Zn2Ca in Imma was studied in HSE06+D3, where its polycrystalline shear modulus G equals 29.7 GPa, its Young's modulus (isotropic average) equals 74.7 GPa, its ν (polycrystalline) equals 0.258, its single-crystal elastic constant C11 equals 126 GPa, its single-crystal elastic constant C12 equals 11.3 GPa and its single-crystal elastic constant C13 equals 31.6 GPa.